Formula  Space group  Method  V/N [A^3/atom]
V6CrCo  Cmmm  r2SCAN  12.4
Y2Zn15Ga2  R-3m  r2SCAN  15.7
RbPuSn2Br8  P-1  r2SCAN+rVV10  35.2
Ti2AuGa  P4/mmm  r2SCAN  16.3
Ti4FeIr3  I4/mmm  r2SCAN  14.6
K₃Sc₂MoO₆  C2/m  r2SCAN+U  13.7
MnAu3  P4/mmm  r2SCAN  17.1
MoCoPt₆  C2/m  r2SCAN  14.9
BaMgAg₂In₂  P3̄m1  r2SCAN  26.6
YTi₂Zn₉  R3̄m  r2SCAN  15.6
AgAlSnS4  Imma  r2SCAN  20.6
Cs₂NaAlAs₂  Ibam  r2SCAN+rVV10  30.4
Ca5PdAu4  P4/mmm  r2SCAN  23.1
KCaP  P4/nmm  r2SCAN+rVV10  30.8
Co₁₀B₃Sb  Fm3̄m  r2SCAN  10.2
KMgIrH₆  P312  r2SCAN  12.6